DFT results

Compound	Space group	expt.	Method	Remark	Result
CuPdO2	#47	-	r2SCAN meta-GGA	-	largest site-resolved magnetic moment 0.51 μB; J_s 0.00 T; modulus of the electron spin polarization P(E_F) 0.00 %; energy advantage of parallel spin alignment over the best alternative arrangement -31.6 meV per magnetic atom
In6ReO12	R-3	-	r2SCAN meta-GGA	the magnetic order is undecided	largest site-resolved magnetic moment 0.44 μB; J_s 0.05 T; energy advantage of parallel spin alignment over the best alternative arrangement -1 meV per magnetic atom
B2 ZrCo	#221	-	r2SCAN meta-GGA	-	largest site-resolved magnetic moment 1.50 μB; J_s 0.35 T; modulus of the electron spin polarization P(E_F) 56 %; energy advantage of parallel spin alignment over the best alternative arrangement 17 meV per magnetic atom
Fe3GaC	#166	-	r2SCAN meta-GGA	-	largest site-resolved magnetic moment 2.29 μB; J_s 0.00 T; modulus of the electron spin polarization P(E_F) 0.00 %; energy advantage of parallel spin alignment over the best alternative arrangement -117 meV per magnetic atom
Y4CuS3	#221	-	HSE06 hybrid DFT	-	largest site-resolved magnetic moment 0.14 μB; J_s 0.09 T
GdMoO4Cl	C2/m	-	r2SCAN+U	the magnetic order is undecided	largest site-resolved magnetic moment 6.88 μB; J_s 0.00 T; energy advantage of parallel spin alignment over the best alternative arrangement 0.0 meV per magnetic atom
Mn2Fe3In3	#71	-	r2SCAN meta-GGA	-	largest site-resolved magnetic moment 3.78 μB; J_s 0.00 T; modulus of the electron spin polarization P(E_F) 0.00 %; energy advantage of parallel spin alignment over the best alternative arrangement -12 meV per magnetic atom
B2 MnZn	#221	Mn0.50Zn0.50 (alloy, β1, CsCl type, Pm-3m): ordered moment 3.4 μB (for Mn, canted, total Mn moment, neutron diffraction)	r2SCAN meta-GGA	-	largest site-resolved magnetic moment 3.83 μB; J_s 0.00 T; modulus of the electron spin polarization P(E_F) 0.00 %; energy advantage of parallel spin alignment over the best alternative arrangement -25 meV per magnetic atom
V3N2	#12	-	r2SCAN meta-GGA	-	largest site-resolved magnetic moment 0.67 μB; J_s 0.00 T; modulus of the electron spin polarization P(E_F) 0.00 %; energy advantage of parallel spin alignment over the best alternative arrangement -7 meV per magnetic atom
V3H4	#227	-	r2SCAN meta-GGA	-	largest site-resolved magnetic moment 1.20 μB; J_s 0.30 T; modulus of the electron spin polarization P(E_F) 20 %; energy advantage of parallel spin alignment over the best alternative arrangement 39 meV per magnetic atom
Sr4Mn3O10	Cmce	-	r2SCAN+U	-	largest site-resolved magnetic moment 2.53 μB; J_s 0.00 T; energy advantage of parallel spin alignment over the best alternative arrangement -23 meV per magnetic atom
Mn2Ga3	#164	-	r2SCAN meta-GGA	the magnetic order is undecided	largest site-resolved magnetic moment 3.38 μB; J_s 0.96 T; modulus of the electron spin polarization P(E_F) 33 %; energy advantage of parallel spin alignment over the best alternative arrangement 0.0 meV per magnetic atom